Simulation summary

Within PBEsol on rescaled r2SCAN geometries, a self-supporting film (orientation (001), thickness 3.08 nm) of Pt2Si (I4/mmm) (21 atomic layers, both faces Si-terminated) (remark: not checked against measurements) is found to have an E − E_bulk per atom (0 K, μ of excess atoms set to that of diamond-cubic Si) of 0.069 eV per atom and a surface energy per nominal area at 0 K (excess atoms referenced to diamond-cubic Si) of 1.11 J/m². Within HSE06 on r2SCAN+rVV10 geometries, the Ti-site Mg dopant–oxygen vacancy complex at the 180° (100) domain wall in tetragonal BaTiO3 (with a and b clamped to SrTiO3, charge 0, defect at (0.5, 0.5, 0.5) and (0.5, 0.5, 0) of the non-polar parent's cell, one defect per 65 Å² of wall) (remark: not checked against measurements; the defect partly reverses its neighbours) is found to have a domain-wall binding energy of the defect (positive = bound) of 0.021 eV and an energy difference between the two domains (absolute value) of 0.044 eV. Within r2SCAN-D4/SMD//B3LYP-D4 with no outer waters, the aqueous conversion of [Cu(NH3)4(H2O)]³⁺ (square pyramidal, singlet) to [Cu(NH3)4(H2O)2]³⁺ (octahedral, singlet) (balanced by liquid water) (remark: not checked against measurements) is found to have a ΔG⦵ at 25 °C of -6.2 kJ mol⁻¹. the surface reaction (CH3)2NNH2_ads → N(CH3)2_ads + NH2_ads on Mo(110) with an O precoverage of 10.7 × 10¹⁴ atoms/cm² (1.12 nm² cell) was studied in optB88-vdW//rev-vdW-DF2 (remark: the same calculation in rev-vdW-DF2 missed its lab check on clean surfaces' barriers; the layer has a lower arrangement that the search missed; any barrier to entering the layer is left out), where its TS energy vs. gas-phase reactant equals -1.33 eV. A surface O atom (bonded to 3 La, and to C of the adsorbate; 0.3 Å below the adsorbate-free surface's top heavy atom) beside intact adsorbed acetylacetone (enol) on hydroxylated h-La2O3(0001) with 10.0 OH nm⁻² (coverage 0.83 per nm²) was studied in r2SCAN on r2SCAN+rVV10 geometries (remark: one of several forms of this termination; the surface is metastable, as it has a lower form; at best metastable, as a reacted form is lower; a bond of the surface opens; a little less sure, as it converged slowly), where its O Bader charge (core-hole state, incl. hole charge) equals -0.77 e. Si2H6 adsorbed on Si-terminated C54-TiSi2(111) precovered with 15.4 F per nm² (1.36 nm² cell) was studied in optB88-vdW//rev-vdW-DF2 (remark: the same calculation in rev-vdW-DF2 missed its lab check on clean surfaces; the surface itself rearranges; the layer rearranges into a lower form than its reference; it may split as it lands; an adsorbed state may be short-lived; the layer has a lower arrangement that the search missed; may include a further rebuilding of the surface; it binds differently on the clean surface), where its change in adsorption energy relative to the clean surface (positive = weaker binding) equals 0.07 eV. A C atom (in C9H24HfN3; bonded to 3 H and N; one of 3 alike) of the adsorbed product of the step O-H* + Hf(NEtMe)4 → O-Hf(NEtMe)3* + HNEtMe on hydroxylated monoclinic HfO2(001), with 7.6 bridging OH per nm² (coverage 0.95 per nm²) was studied in r2SCAN ΔSCF on r2SCAN+rVV10 geometries (remark: not checked against measurements; the product may have lower forms), where its C 1s core-level shift (CLS) vs. C bonded to 3 H and N in gas-phase TEMAH, averaged over 4 such atoms equals -0.69 eV, its C 1s ΔEi, initial-state part, relative to C bonded to 3 H and N in gaseous Hf(NEtMe)4, averaged over 4 such atoms equals 0.41 eV and its final-state (screening) contribution to the C 1s core-level shift relative to C bonded to 3 H and N in gaseous Hf(NEtMe)4, a mean over 4 such atoms equals -1.10 eV. Within RPBE//r2SCAN+rVV10, the reaction O-H* + Ta(NMe2)5 → O-Ta(NMe2)4* + HNMe2 (first ligand exchange) on hydroxylated bixbyite In2O3(111) with 3.4×10¹⁴ cm⁻² bridging OH groups (1.78 nm² cell) (remark: r2SCAN+rVV10 missed its lab check on barriers; a barrierless path may exist; charge probably enters the slab's conduction band, so it's sensitive to the k-mesh and method; the path ends above the lowest product, and the step's own rise may be far lower) is found to have a max(Ej − Ei) over all states i and later states j of the reaction path, including the desorbed state of 1.24 eV. Within harmonic transition-state theory on rev-vdW-DF2, the reaction Ir(cod)(Cp)* → Ir(cod)* + (Cp)* on Ir(211) precovered with 7.7 O per nm² (1.82 nm² cell, cod: 1,5-cyclooctadiene) (remark: this method missed its lab check on clean surfaces' barriers; any barrier to entering the layer is left out; DFT didn't follow the whole path; may be too fast, as any rise to the separated fragments isn't counted) is found to have a log10 of the unblocked reaction probability per gas-surface encounter at 300 °C (no blocking by the layer) of 0.0. Within hybrid DFT (HSE06), La on Hf's site next to a vacancy of O in HfSiO4 (I41/amd) (in its lowest form at each charge) (remark: not checked against measurements) is found to have a P_min (q = -1, EF at VBM), lowest principal value of the elastic dipole tensor Pij (P > 0 for expansion) of 13.1 eV, an intermediate principal value of the force dipole tensor (elastic dipole, positive for dilation of the crystal) in the -1 charge state, EF at the valence band top of 20.1 eV and a largest principal value of the elastic dipole tensor in charge state -1 with the Fermi level at the VBM (positive for lattice expansion) of 21.1 eV. Within harmonic transition-state theory on RPBE//rev-vdW-DF2, NiCl2* + Al* → AlCl* + NiCl* on Al-terminated NiAl(100) (remark: the saddle is only one stage's, and another may be higher; DFT didn't follow the whole path) is found to have a log10 of the forward rate constant in s⁻¹ at 200 °C, per site at unit coverages of 5.3, a log10 of the forward rate constant in s⁻¹ at 300 °C, per site at unit coverages of 6.7, a log10 of the forward rate constant in s⁻¹ at 400 °C, per site at unit coverages of 7.6 and a common logarithm of the rate constant of the back reaction in s⁻¹ per site, at 300 °C and unit coverages of 4.5. The band of the C-C stretch of CH3 bonded to C (mixed with the N-C stretch of CH2 bonded to C and N; N-C stretch of CH3 bonded to N; the 2nd highest in wavenumber of 3 such; one mode per cell) at the reacting site after the step Hf(NEtMe)4 → Hf(NEtMe)3* + NEtMe* on bare Si(100), with buckled dimers (p(2×2)) (1.2 nm² cell) was studied in r2SCAN+rVV10 (remark: not checked against measurements; the product may have lower forms), where its IIR per cell (E ⊥ surface) equals 6.2 km/mol. the first transition state in the aqueous cleavage of the Si-N bond of SiF3-N(SiH3)2 (a cluster model of silicon nitride) by F⁻ (1 further explicit water, etchant at 1 mol/L, associative path; at this point: Si-F forms) was studied in B3LYP-D4/C-PCM, where its Si–N_LG distance (LG: leaving group) equals 1.695 angstrom, its magnitude of the unstable-mode frequency equals 54 cm^-1, its length of the partially formed Si-F bond equals 2.893 angstrom and its forming bond–leaving group bond angle equals 178 °. a polar o-phase (Pca21) ZrO2 (001) film with 6 layers of metal ions and vacuum on both sides (polar axis c, 1×2 cell, with 2 × (OH⁻ added on the positive face and H⁺ added on the negative face), doped with 1 Ce for Zr per 53 Å² cell, dopants in the middle layers) was studied in LDA on r2SCAN+rVV10 geometries (remark: not checked against measurements), where its solution energy per cerium atom from fluorite CeO2, releasing monoclinic ZrO2 equals 0.294 eV per Ce. An O atom (bonded to 3 Ga; 2.80 Å from the defect) at interstitial H (charge -1; as a hydroxyl; nearest metals Ga at 2.4 Å, Ga at 2.5 Å, Ga at 2.5 Å, Ga at 2.7 Å and Ga at 2.9 Å) in non-crystalline Ga-Zn oxide of metal composition Ga:Zn = 5:1 was studied in HSE06 on r2SCAN geometries (remark: such values missed their lab check; a learned potential made the glass; metals trap two of the electrons; includes a lasting rearrangement of the glass), where its C_Q(¹⁷O) equals 5.69 MHz. the antipolar Pbca phase of HfO2 with Sc substituted on 6.25% of the cation sites and 1.56% of the O sites vacant for charge compensation (clamped to the polar phase's (111) plane at 0% biaxial strain, in its own lowest orientation, one quasi-random Hf30Sc2O63 cell) was studied in r2SCAN+rVV10 (remark: not checked against measurements), where its shortest pseudocubic lattice parameter equals 5.004 angstrom, its pseudocubic lattice parameter bpc, with apc ≤ bpc ≤ cpc equals 5.055 angstrom and its longest edge of the pseudocubic cell equals 5.227 angstrom.